Task: estimate the DFT-PBEsol result for MgP2O6 in No. 162 (lattice fixed to that of MgAs2O6).
Answer: modulus of rigidity (Hill average) 73.99 GPa, Young's modulus (Voigt–Reuss–Hill average) 172.2 GPa, C11 285.5 GPa, C12 62.92 GPa and C13 -0.93 GPa

Task: estimate the MACE-MPA-0 (machine-learned potential) result for MoCsTeO6 in No. 149.
Answer: modulus of rigidity (Hill average) 18.27 GPa, Young's modulus (Voigt–Reuss–Hill average) 48.78 GPa, C11 122.9 GPa, C12 74.73 GPa, C13 13.25 GPa and C33 57.24 GPa

Q: What does PET-OMAD-S (machine-learned potential) give for Mo2Nb4Zr2Si3Ge in No. 5?
A: The modulus of rigidity (Hill average) is 80.36 GPa, the Young's modulus (Voigt–Reuss–Hill average) is 206.4 GPa, the Voigt-Reuss-Hill Poisson ratio ν_VRH is 0.284, the isotropic aggregate V_P is 5.910 km/s, the polycrystalline transverse sound velocity is 3.246 km/s and the Θ_D (elastic) is 424.2 K.

Q: What does PET-OMat-S (machine-learned potential) give for AlAgBa2 in No. 160?
A: The modulus of rigidity (Hill average) is 7.86 GPa, the Young's modulus (Voigt–Reuss–Hill average) is 21.12 GPa, the C11 is 33.25 GPa, the C12 is 19.61 GPa, the C13 is 15.82 GPa and the C33 is 33.81 GPa.

Task: estimate the DFT-HSE06 result for Ni7Ta in No. 187 (remark: doubtful: a missing or small moment may come from starting with too little spin, or none).
Answer: modulus of rigidity (Hill average) 84.71 GPa, Young's modulus (Voigt–Reuss–Hill average) 225.6 GPa, C11 350.1 GPa, C12 173.5 GPa, C13 140.4 GPa and C33 400.1 GPa

Task: estimate the MACE-MPA-0 (machine-learned potential) result for TiZr2Hf2S10 in No. 160.
Answer: modulus of rigidity (Hill average) 55.47 GPa, Young's modulus (Voigt–Reuss–Hill average) 138.1 GPa, C11 262.8 GPa, C12 54.25 GPa, C13 16.27 GPa and C33 151.7 GPa

Task: estimate the MACE-MPA-0 (machine-learned potential) result for NiCo2TiSi5 in No. 156.
Answer: modulus of rigidity (Hill average) 59.29 GPa, Young's modulus (Voigt–Reuss–Hill average) 159.2 GPa, C11 257.8 GPa, C12 128.0 GPa, C13 117.4 GPa and C33 273.4 GPa

Q: What does DFT-r2SCAN give for LiAgBaSe2 in No. 67?
A: The modulus of rigidity (Hill average) is 18.47 GPa, the Young's modulus (Voigt–Reuss–Hill average) is 48.40 GPa, the Voigt-Reuss-Hill Poisson ratio ν_VRH is 0.310, the isotropic aggregate V_P is 3.520 km/s and the polycrystalline transverse sound velocity is 1.846 km/s.

Task: estimate the PET-MAD-S 1.6 (machine-learned potential) result for K2AlInSb2 in Cm.
Answer: modulus of rigidity (Hill average) 10.48 GPa, Young's modulus (Voigt–Reuss–Hill average) 27.23 GPa, Voigt-Reuss-Hill Poisson ratio ν_VRH 0.299, isotropic aggregate V_P 3.143 km/s, polycrystalline transverse sound velocity 1.682 km/s and Θ_D (elastic) 171.6 K

Q: What does DFT-r2SCAN give for AgMnSc2C in No. 123 (remark: not the ground state; doubtful)?
A: The modulus of rigidity (Hill average) is 71.40 GPa, the Young's modulus (Voigt–Reuss–Hill average) is 175.6 GPa, the C11 is 230.9 GPa, the C12 is 33.29 GPa, the C13 is 55.10 GPa and the C33 is 226.1 GPa.

Q: What does DFT (LDA) give for fcc Ar?
A: The modulus of rigidity (Hill average) is 3.33 GPa, the Young's modulus (Voigt–Reuss–Hill average) is 8.67 GPa, the C11 is 9.90 GPa, the C12 is 5.95 GPa and the C44 is 4.72 GPa.
In the lab, it shows a shear modulus of 1 GPa (solid, 76.8 K, Hill average of single-crystal elastic constants), a Young's modulus of 3.5 GPa (solid, 0 K), a C11 of 2.77 GPa (solid, single crystal, 80 K), a C12 of 1.83 GPa (solid, single crystal, extrapolated to 0 K) and a C44 of 2.25 GPa (fcc, 10 K).

Task: estimate the PET-OMat-S (machine-learned potential) result for Sc3CAs in No. 63.
Answer: modulus of rigidity (Hill average) 58.39 GPa, Young's modulus (Voigt–Reuss–Hill average) 146.0 GPa, Voigt-Reuss-Hill Poisson ratio ν_VRH 0.250, isotropic aggregate V_P 6.435 km/s, polycrystalline transverse sound velocity 3.715 km/s and Θ_D (elastic) 473.8 K

Task: estimate the DFT-PBEsol result for Al3Ga2InAs6 in No. 156 (lattice fixed to that of InGa2Al3P6).
Answer: modulus of rigidity (Hill average) 33.21 GPa, Young's modulus (Voigt–Reuss–Hill average) 90.46 GPa, C11 157.2 GPa, C12 92.65 GPa and C13 72.04 GPa

Task: estimate the PET-OMat-S (machine-learned potential) result for CoIr5Si3 in I-4m2.
Answer: modulus of rigidity (Hill average) 43.47 GPa, Young's modulus (Voigt–Reuss–Hill average) 122.5 GPa, C11 281.6 GPa, C12 238.3 GPa, C13 155.8 GPa and C33 370.2 GPa

Q: What does PET-OMAD-S (machine-learned potential) give for In6NSb5 in No. 25?
A: The modulus of rigidity (Hill average) is 18.37 GPa, the Young's modulus (Voigt–Reuss–Hill average) is 48.65 GPa, the Voigt-Reuss-Hill Poisson ratio ν_VRH is 0.324, the isotropic aggregate V_P is 3.447 km/s, the polycrystalline transverse sound velocity is 1.758 km/s and the Θ_D (elastic) is 187.6 K.

Q: What does PET-OMat-S (machine-learned potential) give for Sn3P4 in No. 215?
A: The modulus of rigidity (Hill average) is 27.21 GPa, the Young's modulus (Voigt–Reuss–Hill average) is 66.33 GPa, the C11 is 64.41 GPa, the C12 is 26.82 GPa, the C44 is 34.86 GPa and the Voigt-Reuss-Hill Poisson ratio ν_VRH is 0.219.

Task: estimate the PET-OMAD-S (machine-learned potential) result for WLuO4 in No. 65 (remark: doubtful: it relaxed to a cell whose proportions differ from the given one's by over 8%).
Answer: modulus of rigidity (Hill average) 54.70 GPa, Young's modulus (Voigt–Reuss–Hill average) 148.1 GPa, Voigt-Reuss-Hill Poisson ratio ν_VRH 0.354, isotropic aggregate V_P 5.109 km/s, polycrystalline transverse sound velocity 2.430 km/s and Θ_D (elastic) 349.5 K

Task: estimate the MACE-MPA-0 (machine-learned potential) result for ZnAl4As4Te in R3m.
Answer: modulus of rigidity (Hill average) 29.86 GPa, Young's modulus (Voigt–Reuss–Hill average) 78.72 GPa, C11 120.9 GPa, C12 53.03 GPa, C13 43.01 GPa and C33 130.0 GPa

Q: What does SevenNet-l3i5 (machine-learned potential) give for TaSrNO2 in No. 99?
A: The modulus of rigidity (Hill average) is 75.22 GPa, the Young's modulus (Voigt–Reuss–Hill average) is 190.2 GPa, the C11 is 328.0 GPa, the C12 is 103.8 GPa, the C13 is 95.32 GPa and the C33 is 121.3 GPa.

Q: What does MACE-MPA-0 (machine-learned potential) give for Ni4MoTi3 in No. 166?
A: The modulus of rigidity (Hill average) is 31.79 GPa, the Young's modulus (Voigt–Reuss–Hill average) is 89.53 GPa, the C11 is 217.6 GPa, the C12 is 149.3 GPa, the C13 is 118.5 GPa and the C33 is 251.4 GPa.

Task: estimate the SevenNet-0 (machine-learned potential) result for CoMn7 in No. 139.
Answer: modulus of rigidity (Hill average) 54.26 GPa, Young's modulus (Voigt–Reuss–Hill average) 151.7 GPa, C11 275.6 GPa, C12 217.4 GPa, C13 239.5 GPa and C33 303.6 GPa

Q: What does DFT-r2SCAN give for Ba3AsClBr2 in No. 123 (lattice fixed to that of Sr3AsClBr2)?
A: The modulus of rigidity (Hill average) is 19.56 GPa, the Young's modulus (Voigt–Reuss–Hill average) is 52.69 GPa, the C11 is 143.1 GPa, the C12 is 16.32 GPa and the C13 is 14.76 GPa.

Q: What does PET-OMat-S (machine-learned potential) give for ScPd5In2 in I4/mmm?
A: The modulus of rigidity (Hill average) is 45.25 GPa, the Young's modulus (Voigt–Reuss–Hill average) is 121.3 GPa, the C11 is 173.5 GPa, the C12 is 86.41 GPa, the C13 is 115.8 GPa and the C33 is 158.5 GPa.

Q: What does PET-OMat-S (machine-learned potential) give for Mo3HfN2 in No. 99?
A: The modulus of rigidity (Hill average) is 123.7 GPa, the Young's modulus (Voigt–Reuss–Hill average) is 320.3 GPa, the C11 is 391.0 GPa, the C12 is 202.4 GPa, the C13 is 172.4 GPa and the C33 is 462.7 GPa.